[r²SCAN+rVV10] AlScY₂O₆ (No. 148), lattice parameters set to La₂ScAlO₆ values: calculated energy gap = 4.92 eV
[LDA] γ′-Ni₄N, +1.2% (001) biaxial strain: calculated energy gap = 0.00 eV